First-principles data

Calculations on H$_{2}$HgNBr (space group Pmma) with DFT-LDA yield a computed E$_{g}$ of 2.06 eV. With HSE06 hybrid DFT, we obtain for Rb$_{2}$OsO$_{2}$F$_{4}$ (space group C2/m) a computed E$_{g}$ of 3.22 eV. Calculations on BaVF$_{6}$ (space group R$\bar{3}$) with r2SCAN+SOC yield a computed E$_{g}$ of 0.68 eV. With HSEsol, we obtain for KTlI2 (space group R-3m) a computed E$_{g}$ of 3.69 eV.